First-principles data

Cu2Au5In [I4/mmm] by r²SCAN → modulus of rigidity (G) 26 GPa, elastic modulus (E) 73 GPa
Nb3Te4 [P6_3/m] by r²SCAN → modulus of rigidity (G) 39 GPa, elastic modulus (E) 97 GPa
Ba3TeS2 [P-3m1] by r²SCAN+rVV10 → modulus of rigidity (G) 23 GPa, elastic modulus (E) 59 GPa
BaSrTi2O6 [R3m] by r²SCAN → modulus of rigidity (G) 63 GPa, elastic modulus (E) 162 GPa
Hf4Se7S [P3m1] by r²SCAN+rVV10 → modulus of rigidity (G) 25 GPa, elastic modulus (E) 61 GPa
Ta3Ru8Al3Sn2 [Pm-3m] by r²SCAN → modulus of rigidity (G) 134 GPa, elastic modulus (E) 341 GPa
V3C [Cmcm] by r²SCAN → modulus of rigidity (G) 145 GPa, elastic modulus (E) 366 GPa
LaBi4CrV5W3O32 [P1] by r²SCAN+rVV10 → modulus of rigidity (G) 45 GPa, elastic modulus (E) 109 GPa
ScCoSi [P4/nmm] by r²SCAN → modulus of rigidity (G) 82 GPa, elastic modulus (E) 202 GPa
PbCdBr4 [P2/c] by r²SCAN+rVV10 → modulus of rigidity (G) 8 GPa, elastic modulus (E) 20 GPa
ordered Sn0.1Si0.9 [P2_1] by r²SCAN → modulus of rigidity (G) 62 GPa, elastic modulus (E) 150 GPa
Sc5As4Se [R3m] by r²SCAN → modulus of rigidity (G) 61 GPa, elastic modulus (E) 148 GPa
orthorhombic perovskite SrSnO3 [Pnma] by r²SCAN → modulus of rigidity (G) 86 GPa, elastic modulus (E) 218 GPa
Zr4Ge4Sb3As [P4mm] by r²SCAN → modulus of rigidity (G) 78 GPa, elastic modulus (E) 188 GPa
Cs2Ba2Te3 [I2_13] by r²SCAN+rVV10 → modulus of rigidity (G) 15 GPa, elastic modulus (E) 37 GPa
La2Rh [Pnma] by r²SCAN → modulus of rigidity (G) 13 GPa, elastic modulus (E) 35 GPa
LaTaO4 [Pna21] by r²SCAN → modulus of rigidity (G) 70 GPa, elastic modulus (E) 182 GPa
Co3GeAs2 [P-62m] by r²SCAN → modulus of rigidity (G) 64 GPa, elastic modulus (E) 169 GPa
Zr2PdPt6Au [C2/m] by PBEsol → modulus of rigidity (G) 90 GPa, elastic modulus (E) 238 GPa
Ti39N41 [P-3m1] by r²SCAN → modulus of rigidity (G) 195 GPa, elastic modulus (E) 480 GPa
Pd4GaAl4 [R-3m] by r²SCAN → modulus of rigidity (G) 64 GPa, elastic modulus (E) 168 GPa
LaAc2GaN3 [P2_1] by r²SCAN → modulus of rigidity (G) 48 GPa, elastic modulus (E) 124 GPa
Zn3Al6SiP4Se8 [I-4] by r²SCAN → modulus of rigidity (G) 36 GPa, elastic modulus (E) 91 GPa
Cs2Ir8BeAl5Ge2 [I4/mmm] by r²SCAN+rVV10 → modulus of rigidity (G) 46 GPa, elastic modulus (E) 110 GPa